originally adsorbate-free Si(111) in the (2×2) adatom/rest-atom reconstruction, with 2.6 Br nm⁻² added by adsorption, lateral cell area of 1.53 nm²; RPBE//r2SCAN+rVV10 (remark: r2SCAN+rVV10 missed its lab check on level shifts); change in the vacuum level from the unmodified surface, with potentials aligned deep in the slab: 0.30 eV
AlAs in F-43m, Zn on Al's site at the Al core of the 90° Shockley partial, Burgers vector 1/6⟨112⟩, line along ⟨110⟩, glide plane (111), core structure: glide set, with the double-period reconstruction, one defect per 16.1 Å of line; HSE06 on r2SCAN geometries (remark: not checked against measurements); most stable charge state at the dislocation core with the Fermi level at mid-gap: 1 e; equilibrium charge state q in the bulk for EF = E_VBM + Eg/2: -1 e; charge transition level ε(0/-1) in the bulk, relative to the VBM: 0.12 eV
amorphous In-Ga-Zn oxide (In:Ga:Zn = 5:1:6), O atom (bonded to 1 In and 3 Zn at 1.95 to 2.09 Å), defect-free, quenched sample 7; LAK on r2SCAN geometries (remark: such values missed their lab check; a learned potential made the glass); ¹⁷O C_Q: 1.70 MHz
migration of platinum in the plane of the coincidence interface between Rh(111) and the Ti-terminated (111) face of TiN, periodic interface cell with 16:13 surface cells, 13.9° between the lattices, TiN strain -0.4% × -0.4%; DFT (PBEsol) (remark: the same calculation in r2SCAN missed its lab check; an idealized interface; metastable, as the host can rebuild around the defect); Q along [-101] (formation + migration): 3.57 eV; Q along [1-21] (formation + migration): 3.57 eV; minimum activation energy over directions, referenced to bulk diffusion: -0.41 eV; Qgb − Qv + E_seg (minimum over directions, E_seg < 0 for segregation): -0.74 eV
an extra Al atom in amorphous HfAl2O5, charge +3, mean over cells; HSE06 on r2SCAN geometries (remark: not checked against measurements; a learned potential made the glass; a saddle is unconfirmed; may be too low, as a lower state was found; a lower path may be missing; the glass settles at the lowest site, which raises the barrier); migration energy barrier to a distance of 10 Å, referenced to the lowest site: 3.77 eV
a-HfO2 (6.7 OH/nm²), S atom (bonded to O and 2 Cl) of intact adsorbed SOCl2, adsorption density 0.84 nm⁻²; r2SCAN ΔSCF on r2SCAN+rVV10 geometries (remark: its lab check passed, but had no case like this; one small patch, and a learned potential made the glass; at best metastable, as a reacted form is lower; less sure, as electrons probably drifted into a level that the hole pulls down); EB(S 2p3/2) (adsorbate-free surface E_vac = 0, calibrated to one experimental line): 172.37 eV
gas-phase protolysis NbH3Cp2 + HCl → NbH2Cp2Cl + H2; ωB97X-D3(BJ); distance between the Nb and H atoms of the reacting bond in the first reactant: 1.74 Å; Mayer bond order (MBO) of the reactive Nb–H bond in the first reactant: 0.85; Hirshfeld stockholder charge of the first reactant's niobium atom: 0.41 e; length of the reacting H–Cl bond in the second reactant: 1.28 Å; Mayer bond order of the second reactant's reacting hydrogen–chlorine bond: 0.99
HfZrO4 in Pc, La on Zr's site next to Sr on Hf's site, polar orthorhombic phase, Hf and Zr in alternate (001) planes, charge 0, spin 1/2, about C1 symmetry, nucleus: Zr with 7 O at 2.11 to 2.19 Å, 2.14 Å from the atom with the most spin; r2SCAN on HSE06 geometries (remark: the defect's images may have set the spin's place; the isotropic part is numerically unsure by about 3 MHz; the isotropic part lacks core polarization; in a test radical the isotropic part was over 25% off the all-electron value); ⁹¹Zr isotropic hyperfine coupling constant: 8.60 MHz